DFT results

Within r²SCAN, La substituting for Sr (next to 1 Br, 2 Cl and 3 P) in Sr4P2ClBr (P2/m) (1 in 16) is found to have a theoretical widest gap near the Fermi level of 1.552 eV and a theoretical gap between filled and empty levels of 0.000 eV. Neutral V<sub>Fe</sub> in Al3 Ca1 Fe2 (Cmcm, No. 63) (supercell of 24 atoms) was studied in GGA-PBEsol, where its density of states within about 0.4 eV of the Fermi level equals 0.688 states/eV per atom, its spin polarisation near the Fermi level equals -12.90 %, its net spin moment of the cell equals 7.4 μB and its largest spin moment on one atom equals 1.384 μB. Within vdW-DF3-opt1, the (11-20) surface of BaGeOsO6 (P312) (5.2 Å film) is found to have an electron affinity of 3.90 eV. Within r²SCAN+D3(BJ), I6 Nb1 Zr1 (C2/m, No. 12) is found to have a theoretical band gap of 0.00 eV. Within r²SCAN+rVV10, a sheet of MnSnSe4 (P2/m) (1 layer) (remark: doubtful) is found to have a work function of 5.89 eV. Within r²SCAN-L, MgRh2Si (Fm-3m) (remark: doubtful: it includes the strain energy of another functional's geometry) is found to have a formation energy of -0.69 eV/atom. Within r²SCAN, Sr2Cu2In2Se5S (Cm) is found to have a density of 5.658 g/cm³, a mean distance to the nearest neighbour of 2.588 Å, a lattice constant a of 13.13 Å, a lattice constant b of 4.020 Å, a lattice constant c of 10.68 Å and a β of the conventional cell of 93.49 °. W<sub>Zr</sub> in Al1 O6 Sr2 Zr1 (Fm-3m, No. 225) (1-in-4 replacement) was studied in HSE, where its substitution energy equals -2.30 eV. Within HSE, H1 I2 K1(1 0 0) surface (I4/mcm, No. 140) (film 7.9 angstroms in thickness) is found to have an ionization energy of 6.85 eV. Within r²SCAN, TaW3Mo4Ru4Pt4 (Immm) is found to have a volume of 15.0 Å³/atom. Within GGA-PBEsol, Ag1 Cs2 Cu1 O4 (Amm2, No. 38) is found to have a lowest optical phonon at the zone centre (negative if imaginary) of 50.31 cm⁻¹. Within HISS, Ba2 F6 Pb1(0 0 1) surface (Immm, No. 71) (film 19.2 angstroms in thickness) is found to have an electron affinity of 0.42 eV. Within GGA-PBEsol, neutral V<sub>Ti</sub> (site 1 of 2) in Bi1 N2 Sn1 Ti4 (P-6m2, No. 187) (supercell of 32 atoms) is found to have a density of states within about 0.4 eV of the Fermi level of 0.618 states/eV per atom. Within r²SCAN+D3(BJ)-ATM, P<sub>Se</sub> (4-fold site) in Se4 Sn1 Sr2 (Ama2, No. 40) (1-in-16 replacement) is found to have a theoretical widest gap near the Fermi level of 1.218 eV and a theoretical gap between filled and empty levels of 0.571 eV. La1 O4 Sb1(0 0 1) surface (C2/c, No. 15) (film 8.2 angstroms in thickness) was studied in optB88-vdW (remark: doubtful: it includes the strain energy of another functional's geometry), where its surface energy equals 1.28 J/m2. Within LDA, Ca1 Cr1 O7 P2 (P-1, No. 2) (remark: not the ground state) is found to have a theoretical widest gap near the Fermi level of 0.829 eV and a theoretical gap between filled and empty levels of 0.829 eV.